1. Co4Mn3Fe (Im-3m): SCAN+rVV10 electronic density of states near the Fermi level (within about 0.2 eV) 0.593 states/eV per atom, spin polarization near E_F 71.28 %, highest spin magnetic moment among all atomic sites 3.049 μ_B
2. Zr5NbC2N4 (P-6m2): PET-OMAD-S (machine-learned potential) wavenumber of the lowest-lying optical phonon at the Brillouin zone centre (negative if imaginary) 76.73 cm^-1
3. TaCo2Ga (Fm-3m), -3.6% biaxial strain in the (001) plane, other dimensions held: LDA electronic density of states near the Fermi level (within about 0.2 eV) 0.953 states/eV per atom, mean Fermi velocity ⟨v_F⟩ 2.148 10⁵ m/s, spin polarization near E_F -3.88 %, highest spin magnetic moment among all atomic sites 0.444 μ_B
4. Ba2GaTaO6 (Fm-3m): r²SCAN (remark: doubtful) hole effective mass (harmonic mean over directions) 1.311 m_e